formula  symmetry  system  method  remark  surface energy γ [J/m2]
CoWP2  P63/mmc  (11-20) surface, 6.5 Å film  PET-OMat-S (machine-learned potential)  -  1.94
orthorhombic In₃Al₂N₂P₃  Imm2  (100) surface plane, 5.6 Å slab  r²SCAN  -  0.99
PdAu4Ag3  I4/mmm  (100) surface, 10.1 Å film  vdW-DF-cx  doubtful: it includes the strain energy of another functional's geometry  1.50
tetragonal ZrTi₂C₃  I4/mmm  (110) surface plane, 6.7 Å slab  r²SCAN  -  1.63
RuOsTe4  P2/m  (110) surface, 6.4 Å film  r2SCAN+SOC  doubtful: it includes the strain energy of another functional's geometry  0.81
trigonal BeCdSSe  P3m1  (112̄0) surface plane, 9.5 Å slab  PBEsol  -  0.05
monoclinic FeAsTe  P2₁/c  (110) surface plane, 8.2 Å slab  r²SCAN  -  1.15
tetragonal LaTaGe  P4/nmm  (100) surface plane, 4.0 Å slab  optB88-vdW  doubtful: it includes the strain energy of another functional's geometry  1.67
orthorhombic Cu₃AsSe₄  Pmn2₁  (010) surface plane, 13.4 Å slab  SevenNet-0 (machine-learned potential)  -  0.18
trigonal SrBeSbH  P3m1  (112̄0) surface plane, 16.8 Å slab  MS-PBEl  doubtful: it includes the strain energy of another functional's geometry  0.66
CrPd8  I4/mmm  (100) surface, 8.2 Å film  r²SCAN  not the ground state  1.85
trigonal Hg₂NbF₆  P3̄1m  (101̄0) surface plane, 17.3 Å slab  BEEF-vdW  doubtful: it includes the strain energy of another functional's geometry  0.13
cubic Ca₃Cu₄Ga₄  I4̄3m  (100) surface plane, 11.2 Å slab  r²SCAN  -  1.29
beta-BiFeO3  Pnma  (001) surface, 8.1 Å film  r²SCAN  not the ground state; doubtful  0.69
tetragonal Ba₈La  I4/mmm  (100) surface plane, 19.0 Å slab  r2SCAN+SOC  doubtful: it includes the strain energy of another functional's geometry  0.41
Ir5CuAl4  P4/mmm  (110) surface, 8.4 Å film  LDA  doubtful: it includes the strain energy of another functional's geometry  2.77